When Ag on the Cu site (Ag_Cu) in MnCuGa [No. 194] (1 in 12) is calculated with PET-OMat-S (machine-learned potential), the substitution energy is 0.67 eV.